Calculated properties

At the r2SCAN+rVV10 level, ordered Cs$_{0.5}$K$_{0.5}$CaBi in #31 shows a heat of formation of -0.86 eV atom⁻¹.
At the r2SCAN+rVV10 level, Cs$_2$Mn$_4$SnSb$_2$ in #139 shows a heat of formation of -0.33 eV atom⁻¹.
At the HSE level, Ba2BiTaO6 in R-3 shows a heat of formation of -2.57 eV atom⁻¹.
At the r²SCAN level, Ti3V3Ge2B in P-62m shows a heat of formation of -0.62 eV atom⁻¹.
According to r2SCAN+rVV10, I<sub>6</sub>TiZr<sub>2</sub> in R-3m has a heat of formation of -0.97 eV atom⁻¹.
According to r2SCAN+rVV10, LaOsSi in #129 has a heat of formation of -0.69 eV atom⁻¹.
According to GGA-PBE, Sr$_2$BiO$_2$(AsO$_4$) in #36 has a heat of formation of -2.10 eV atom⁻¹.
At the GGA-PBE level, BaH<sub>6</sub>Pt in R-3m shows a heat of formation of -0.39 eV atom⁻¹.
At the r²SCAN level, K$_3$Fe$_2$S$_4$ in #1 shows a heat of formation of -1.08 eV atom⁻¹.
According to r2SCAN+rVV10, Li$_2$SrAs$_2$ in #11 has a heat of formation of -0.95 eV atom⁻¹.
According to r2SCAN+U, LiMn$_2$InO$_4$ in #65 has a heat of formation of -1.98 eV atom⁻¹.
At the r2SCAN+U level, Al$_3$CrO$_6$ in #8 shows a heat of formation of -3.12 eV atom⁻¹.
According to GGA-PBE, Bi2Sn2Sb2Te2Se3 in R-3m has a heat of formation of -0.29 eV atom⁻¹.
According to r²SCAN, MgThN$_2$ in #166 has a heat of formation of -1.38 eV atom⁻¹.
At the GGA-PBE level, Bi3O3ClF2 in P4/nmm shows a heat of formation of -1.61 eV atom⁻¹.
According to HSE06+D3, LiAu$_2$TaS$_4$ in #10 has a heat of formation of -0.63 eV atom⁻¹.